Formula & Case & Theory & Remark & Result \\
\hline
non-crystalline In–Ga–Zn oxide with [In]:[Ga]:[Zn] = 1:1:4 & Zn atom (with a share of the trapped electrons; neighbours O at 1.92 and 1.99 Å; nearest metal In at 2.63 Å; 1.77 Å from the defect) at an O vacancy holding one H (charge -1; as H on metal; the missing O was bonded to 1 In and 3 Zn; nearest metals Zn at 1.6 Å, Zn at 1.8 Å, In at 2.0 Å, Zn at 2.1 Å and Zn at 3.5 Å) & HSE06 on r2SCAN geometries & such values missed their lab check; a learned potential made the glass; it may ionize in a larger cell; metals trap two of the electrons, and in HSE06 such forms are almost never as stable as charge +1 & ⁶⁷Zn C_Q 44.8 MHz; quadrupolar asymmetry parameter ηQ 0.45 \\
InGaZnO4 in the amorphous phase & Zn atom (bonded to 4 O; 3.91 Å from the defect) at an O vacancy (charge +2; the missing O was bonded to 2 Ga and 1 Zn; nearest metals Ga at 1.6 Å, Zn at 1.9 Å, Zn at 2.5 Å, Ga at 2.8 Å and Zn at 3.1 Å) & r2SCAN & such values missed their lab check; a learned potential made the glass; includes a lasting rearrangement of the glass & ⁶⁷Zn C_Q -24.1 MHz; quadrupolar asymmetry parameter ηQ 0.61 \\
amorphous In-Zn oxide (In:Zn = 1:3) & Zn atom (bonded to 4 O at 1.95 to 2.09 Å), defect-free, quenched sample 1 & HSE06 on r2SCAN geometries & such values missed their lab check; a learned potential made the glass & ⁶⁷Zn C_Q 22.4 MHz \\
amorphous In-Ga-Zn oxide (In:Ga:Zn = 1:3:6) & Zn atom (bonded to 5 O at 1.97 to 2.43 Å), defect-free, quenched sample 4 & HSE06 on r2SCAN geometries & such values missed their lab check; a learned potential made the glass & ⁶⁷Zn C_Q 19.5 MHz \\
non-crystalline In–Ga–Zn oxide with [In]:[Ga]:[Zn] = 2:1:2 & Zn atom (bonded to 4 O; 3.08 Å from the defect) at an O vacancy (charge 0; the missing O was bonded to 1 In and 3 Zn; nearest metals Zn at 1.5 Å, Zn at 1.6 Å, In at 2.0 Å, Zn at 3.1 Å and Ga at 3.6 Å) & HSE06 on r2SCAN geometries & such values missed their lab check; a learned potential made the glass & ⁶⁷Zn C_Q 30.3 MHz \\
non-crystalline In–Ga–Zn oxide with [In]:[Ga]:[Zn] = 1:1:2 & Zn atom (neighbours O at 1.92, 2.12 and 2.13 Å; H at 1.72 Å; nearest metal Zn at 2.97 Å; 1.72 Å from the defect) at an O vacancy holding one H (charge -1; as H on metal; the missing O was bonded to 2 In and 2 Zn; nearest metals In at 1.7 Å, Zn at 1.9 Å, Zn at 2.0 Å, Zn at 2.6 Å and Zn at 3.3 Å) & HSE06 on r2SCAN geometries & such values missed their lab check; a learned potential made the glass; it may ionize in a larger cell; metals trap two of the electrons, and in HSE06 such forms are almost never as stable as charge +1; includes a lasting rearrangement of the glass & ⁶⁷Zn C_Q -24.3 MHz; quadrupolar asymmetry parameter ηQ 0.25 \\
non-crystalline In–Ga–Zn oxide with [In]:[Ga]:[Zn] = 5:1:6 & Zn atom (bonded to 5 O; 3.89 Å from the defect) at an O vacancy holding one H (charge +1; as H on metal; the missing O was bonded to 1 In, 1 Ga and 1 Zn; nearest metals Ga at 1.8 Å, In at 2.0 Å, Zn at 2.8 Å, In at 3.4 Å and Zn at 3.7 Å) & r2SCAN & such values missed their lab check; a learned potential made the glass & ⁶⁷Zn C_Q -13.0 MHz; quadrupolar asymmetry parameter ηQ 0.33 \\
amorphous In-Zn oxide (In:Zn = 1:5) & Zn atom (bonded to 4 O at 1.91 to 2.01 Å) (the higher in coupling of 2 such), defect-free, quenched sample 2 & r2SCAN & such values missed their lab check; a learned potential made the glass & ⁶⁷Zn C_Q 15.3 MHz; quadrupolar asymmetry parameter ηQ 0.81 \\
a-GaZnO (Ga:Zn = 1:5) & Zn atom (bonded to 4 O; 2.81 Å from the defect) at an O vacancy holding one H (charge +1; as H on metal; the missing O was bonded to 1 Ga and 2 Zn; nearest metals Ga at 1.9 Å, Zn at 2.0 Å, Zn at 2.6 Å, Zn at 2.8 Å and Zn at 2.9 Å) & HSE06 on r2SCAN geometries & such values missed their lab check; a learned potential made the glass; includes a lasting rearrangement of the glass & ⁶⁷Zn C_Q 13.9 MHz \\
non-crystalline In–Ga–Zn oxide with [In]:[Ga]:[Zn] = 2:1:1 & Zn atom (bonded to 4 O; to 5 O without the defect; 2.01 Å from the defect) at an O vacancy holding two H (charge +2; as one H on metal and a hydroxyl; the missing O was bonded to 1 In, 1 Ga and 2 Zn; nearest metals In at 1.8 Å, Zn at 2.0 Å, Zn at 2.2 Å, Ga at 2.4 Å and Zn at 3.6 Å) & r2SCAN & such values missed their lab check; a learned potential made the glass & ⁶⁷Zn C_Q -16.6 MHz; quadrupolar asymmetry parameter ηQ 0.89 \\
non-crystalline In–Ga–Zn oxide with [In]:[Ga]:[Zn] = 3:1:1 & Zn atom (bonded to 4 O; 2.74 Å from the defect) at an O vacancy holding one H (charge +1; as H on metal; the missing O was bonded to 1 In and 3 Zn; nearest metals In at 2.0 Å, Zn at 2.1 Å, Zn at 2.2 Å, Zn at 2.7 Å and Zn at 3.2 Å) & LAK on r2SCAN geometries & such values missed their lab check; a learned potential made the glass & ⁶⁷Zn C_Q 26.6 MHz \\
a-InZnO (In:Zn = 1:1) & Zn atom (bonded to 4 O at 1.91 to 2.10 Å), defect-free, quenched sample 2 & LAK on r2SCAN geometries & such values missed their lab check; a learned potential made the glass & ⁶⁷Zn C_Q -21.8 MHz \\
non-crystalline In–Ga–Zn oxide with [In]:[Ga]:[Zn] = 4:2:3 & Zn atom (neighbours O at 1.92, 1.98, 2.13 and 2.29 Å; H at 1.69 Å; nearest metal Ga at 2.99 Å; 1.69 Å from the defect) at interstitial H (charge -1; as H on metal; nearest metals Zn at 1.7 Å, In at 2.0 Å, Ga at 2.5 Å, Zn at 3.0 Å and In at 3.1 Å) & LAK on r2SCAN geometries & such values missed their lab check; a learned potential made the glass; usually not the lowest form at this charge; includes a lasting rearrangement of the glass & ⁶⁷Zn C_Q 18.0 MHz; quadrupolar asymmetry parameter ηQ 0.48 \\